When LiBa4CuO4(CO3)2 in I-42m, No. 121 is calculated with r²SCAN, the one-dimensional r.m.s. amplitude of vibration of lithium atoms at 298 K is 0.199 angstrom, the one-dimensional r.m.s. amplitude of vibration of barium atoms at 298 K is 0.087 angstrom, the one-dimensional r.m.s. amplitude of vibration of copper atoms at 298 K is 0.076 angstrom, the one-dimensional r.m.s. amplitude of vibration of carbon atoms at 298 K is 0.092 angstrom and the one-dimensional r.m.s. amplitude of vibration of oxygen atoms at 298 K is 0.119 angstrom.
We ran r²SCAN on Sc2GeTe4 in C2/m, No. 12 and found that its implicit (volume expansion) part of the temperature derivative of the energy gap at room temperature is 0.10 meV/K, its thermal-expansion term of the zero-point band-gap renormalisation is 9 meV and its thermal expansion (TE) correction to the static-lattice bandgap at room temperature is 31 meV.